DFT results

Calculations on P(C) (3-fold site) in triclinic SnSi2CGe2 (P1, No. 1) (substituted fraction x = 1/6) with r2SCAN yield a near-Fermi-level density of states (DOS, window half-width ≈ 0.4 eV) of 0.126 states/eV per atom.
Calculations on rhombohedral In5PAs2Sb2 (R3m, No. 160) with PET-MAD-S 1.6 (machine-learned potential) yield a bulk modulus B of 51 GPa.
With MACE-MPA-0 (machine-learned potential), we obtain for the (010) facet of orthorhombic PdPt5Ge3 (Amm2, No. 38) (slab thickness = 5.8 Å) a surface energy of 1.2 J/m^2.
Calculations on V(P)^× in monoclinic Ga2PAs (Cm, No. 8) (36-atom supercell under -0.75% (11-20) biaxial strain ({110} of the parent cubic lattice)) with r2SCANh (remark: doubtful) yield a total magnetization of the cell of 1 Bohr magnetons.